Simulation summary

* CF2 adsorbed on TiN(111) whose next N layer is made up entirely of O, with one H per three O, attached to O, coverage 1.08 per nm², reacted: CHF2 (with H from the surface, on O): rev-vdW-DF2 (remark: not checked against measurements; an idealized termination; other products may be lower) reaction energy for chemisorption from the gas, with reaction at the surface (negative = exothermic) -2.61 eV
* H2S/monoclinic HfO2(-111) adsorption system, bare surface, coverage 0.76 per nm², reacted: split into SH (on Hf) and H (on O), 1 S-H bond opened: RPBE-D3//r2SCAN+rVV10 (remark: not checked against measurements; other products may be lower) reaction energy for chemisorption from the gas, with reaction at the surface (negative = exothermic) -1.24 eV
* MoF6/W(110), clean surface, coverage 0.88 per nm², reacted: split into MoF4 (on W) and 2 × F (on W), 2 Mo-F bonds opened: rev-vdW-DF2 (remark: the same calculation in r2SCAN+rVV10 missed its lab check; other products may be lower) reaction energy for chemisorption from the gas, with reaction at the surface (negative = exothermic) -5.16 eV
* SiH2Cl2/Pd(111), clean surface, coverage 0.95 per nm², reacted: split into SiCl2 (on Pd) and 2 × H (on Pd), 2 Si-H bonds opened: rev-vdW-DF2 (remark: the same calculation in r2SCAN+rVV10 missed its lab check) reaction energy for chemisorption from the gas, with reaction at the surface (negative = exothermic) -3.00 eV
* HOAc on a clean MgO(100) surface, coverage 0.71 per nm², reacted: split into C2H3O2 (on Mg) and H (on O), 1 O-H bond opened: ωB97M-V//r2SCAN+rVV10 (remark: other products may be lower) reaction energy for chemisorption from the gas, with reaction at the surface (negative = exothermic) -1.57 eV
* Al(NMe2)3 adsorbed on amorphous SiO2 with 4.1 OH per nm², coverage 0.69 per nm², reacted: AlC6H20N3 (with H2 from the surface, on O): r2SCAN+rVV10 (remark: this method missed its lab check; one small patch, and a learned potential made the glass; counts from the monomer, though the vapour can be largely dimers; the surface is metastable, as it has a lower form; other products may be lower) reaction energy for chemisorption from the gas, with reaction at the surface (negative = exothermic) -3.67 eV
* Ta(NMe2)5 adsorbed on hydroxylated anatase TiO2(001), with 4.7 terminal OH per nm², coverage 0.78 per nm², reacted: TaC10H31N5 (with H from the surface, on O): RPBE-D3//r2SCAN+rVV10 (remark: not checked against measurements; the real surface's reconstruction is left out; other products may be lower) reaction energy for chemisorption from the gas, with reaction at the surface (negative = exothermic) -1.90 eV
* N2O/c-TaN(100), clean surface, distorted, coverage 0.65 per nm², reacted: split into N2 (on Ta) and O (on Ta), 1 N-O bond opened: vdW-DF2 (remark: the same calculation in r2SCAN+rVV10 missed its lab check; the thin slab distorts; the surface is metastable, as it has a lower form; other products may be lower) reaction energy for chemisorption from the gas, with reaction at the surface (negative = exothermic) -5.72 eV
* H2O2 on the Si(100)-(2×1):Cl surface, one Cl on every dimer atom, coverage 0.85 per nm², reacted: split into OH2 (unbound) and O (on Si), 1 O-O and 1 O-H bonds opened and 1 O-H bond formed: r2SCAN+rVV10 (remark: not checked against measurements; other products may be lower) reaction energy for chemisorption from the gas, with reaction at the surface (negative = exothermic) -5.64 eV
* In(CH3)3* on clean GaN(10-10), coverage 1.01 per nm², reacted: split into InCH3 (on Ga and N), CH3 (on N) and CH3 (on Ga), 2 In-C bonds opened: RPBE-D3//r2SCAN+rVV10 (remark: not checked against measurements; other products may be lower) reaction energy for chemisorption from the gas, with reaction at the surface (negative = exothermic) -3.17 eV
* SiMe3Cl adsorbed on Ge(100)-(2×1), with one OH and one H on each dimer, and every OH on the same side of the row, coverage 0.78 per nm², reacted: split into SiC3H9 (on O) and Cl (unbound), 1 Si-Cl bond opened: HSE06-D3//r2SCAN+rVV10 (remark: not checked against measurements; other products may be lower) reaction energy for chemisorption from the gas, with reaction at the surface (negative = exothermic) -0.99 eV
* SiH3Cl adsorbed on bare α-Al2O3(0001), coverage 0.73 per nm², reacted: split into SiH3 (on O) and Cl (on Al), 1 Si-Cl bond opened: HSE06-D3//r2SCAN+rVV10 (remark: not checked against measurements; other products may be lower) reaction energy for chemisorption from the gas, with reaction at the surface (negative = exothermic) -2.17 eV